{"formula": "2H-AlN", "case": "nitrogen antisite on the aluminum site (N(Al)), charge -1, spin 1/2, about Cs symmetry, nucleus: N with 1 N at 1.45 Å and 3 Al at 1.92 to 2.06 Å, 1.45 Å from the atom with the most spin, mean of 2 alike", "xc": "DFT-HSE06", "a_iso(¹⁴N) [MHz]": 1.37, "b(¹⁴N) in A∥ = a + 2b [MHz]": 5.96, "¹⁴N nuclear quadrupole coupling constant [MHz]": 4.54, "EFG asymmetry parameter η": 0.23, "site spin magnetisation (Voronoi-cell integration) [electrons]": 0.105, "net s-electron spin within the atom's projector augmented-wave sphere [electrons]": 0.001}
{"formula": "β-Si3N4", "case": "manganese on the silicon site (Mn(Si)), charge -2, spin 5/2, about Cs symmetry, nucleus: N with 2 Si at 1.64 Å and 1 Mn at 1.99 Å, 1.99 Å from the atom with the most spin", "xc": "DD-PBE0 on HSE06 geometries", "a_iso(¹⁴N) [MHz]": 1.13, "b(¹⁴N) in A∥ = a + 2b [MHz]": 0.45, "¹⁴N nuclear quadrupole coupling constant [MHz]": 1.45, "site spin magnetisation (Voronoi-cell integration) [electrons]": 0.074}
{"formula": "sinoite (Si2N2O)", "case": "hydrogen–nitrogen complex (H(i)–N(O)), charge +1, spin 1/2, about Cs symmetry, nucleus: N with 3 Si at 1.70 to 1.74 Å, 2.74 Å from the atom with the most spin, mean of 2 alike", "xc": "DD-PBE0 on HSE06 geometries", "a_iso(¹⁴N) [MHz]": 1.80, "b(¹⁴N) in A∥ = a + 2b [MHz]": 2.57, "¹⁴N nuclear quadrupole coupling constant [MHz]": -1.84, "site spin magnetisation (Voronoi-cell integration) [electrons]": 0.043}
{"formula": "wurtzite GaN", "sg": "P63mc", "case": "interstitial W, charge +3, spin 1/2, about Cs symmetry, nucleus: N with 3 Ga at 1.96 to 1.98 Å and 1 W at 1.98 Å, 1.98 Å from the atom with the most spin, mean of 2 alike", "xc": "PBEsol on HSE06 geometries", "a_iso(¹⁴N) [MHz]": -2.07, "b(¹⁴N) in A∥ = a + 2b [MHz]": 2.99, "¹⁴N nuclear quadrupole coupling constant [MHz]": 0.92, "site spin magnetisation (Voronoi-cell integration) [electrons]": 0.062}